compound & case & functional & Mo rise (t = 14.84 fs) [Å] & Mo rise (t = 28.18 fs) [Å] & Mo rise (t = 46.5 fs) [Å] & Mo rise (t = 67.99 fs) [Å] & Mo rise (t = 93.04 fs) [Å] & Mo rise (t = 122.77 fs) [Å] \\
\hline
S/Mo(100) at a coverage of 1.3 atoms/nm² & recoil ejection of Mo from the surface, outward kick perpendicular to the surface on the Mo atom (9 Mo-Mo plus 1 Mo-S surface bonds, 1.42 Å below the top atom), 0.79 nm² supercell at 0 K, one trajectory after 7.485 eV recoil & r2SCAN molecular dynamics & 0.56 & 1.00 & 1.53 & 2.05 & 2.56 & 3.04 \\